Calculated properties

Calculations on a calcium dopant on a zirconium site in monoclinic zirconia in P2_1/c (1/8 substitution) with r²SCAN yield a net spin moment of the cell of 2 μB and a largest spin moment on one atom of 0.596 μB. With AM05, we obtain for a nickel dopant on a zinc site in chalcopyrite zinc silicon phosphide (1/8 substitution) (remark: doubtful: the moment doesn't fit the electron count, so bands are partly filled on this k-mesh) a net spin moment of the cell of 1.333 μB and a largest spin moment on one atom of 0.625 μB. Calculations on a nickel dopant on a platinum site (next to 2 Cu and 10 Pt) in Pt8Cu in I4/mmm (doped with 12.5% nickel) with LDA (VWN) (remark: doubtful) yield a net spin moment of the cell of 0.000 μB. Calculations on an aluminum dopant on a beryllium site in strontium fluoroberyllate in P2_1/c (1/8 substitution) with r²SCAN yield a net spin moment of the cell of 1 μB and a largest spin moment on one atom of 0.090 μB. Calculations on a tin dopant on an aluminum site in a sheet of aluminum chloride (1/8 substitution) with r2SCAN+rVV10 yield a net spin moment of the cell of 1 μB and a largest spin moment on one atom of 0.308 μB. Calculations on a neutral Sc vacancy (site 4 of 4) in Sc7GaN8 in C2/m (32-atom cell) with r²SCAN (remark: doubtful) yield a net spin moment of the cell of 1.091 μB. Calculations on a scandium dopant on a barium site (6-fold site) in palmierite-type Ba3P2O8 (doped with 8.33% scandium) with GGA-PBEsol yield a net spin moment of the cell of 1 μB. Calculations on a magnesium dopant on a nickel site (site 1 of 2) in alpha-nickel molybdate (1/4 substitution) with DFT-LDA yield a net spin moment of the cell of 6 μB and a largest spin moment on one atom of 1.450 μB. With DFT-LDA, we obtain for a bismuth dopant on a selenium site in AgIn2PSe2 in I-4m2 (1/10 substitution) a net spin moment of the cell of 0.925 μB and a largest spin moment on one atom of 0.439 μB. Calculations on a zinc dopant on a gallium site (site 1 of 2) in Ga2B3N5 in Cm (1/6 substitution) with CAM-B3LYP (remark: doubtful) yield a net spin moment of the cell of 0.000 μB and a largest spin moment on one atom of 0.001 μB. Calculations on Ti substituting for Ta in Li2TaBiO6 in R3 (1 in 4) with GGA-PBEsol yield a net spin moment of the cell of 1 μB and a largest spin moment on one atom of 0.170 μB. Calculations on Pt substituting for Ni in NiC2O4 in P21/c (1 in 4) with MS1 (remark: not the ground state) yield a net spin moment of the cell of 6 μB and a largest spin moment on one atom of 1.738 μB. Calculations on a neutral vacancy on the tellurium sublattice (8-fold site) in K6MnTe4 in P6_3mc (44-atom supercell) with WC yield a net spin moment of the cell of 20 μB and a largest spin moment on one atom of 4.377 μB. With HSE, we obtain for a neutral manganese-on-silver antisite in AgMnSe2 in P-3m1 (36-atom supercell) a net spin moment of the cell of 42 μB and a largest spin moment on one atom of 4.662 μB. Calculations on a neutral hydrogen interstitial defect in NaSrLaF6 in P3 (27-atom supercell) with PBEsol+SOC yield a net spin moment of the cell of 1 μB and a largest orbital moment on one atom, in size of 0.000 μB. With r2SCAN+D3(BJ)-ATM, we obtain for a niobium dopant on a silicon site in stannite-type Cu2ZnSiTe4 (1/4 substitution) a net spin moment of the cell of 1 μB and a largest spin moment on one atom of 0.864 μB.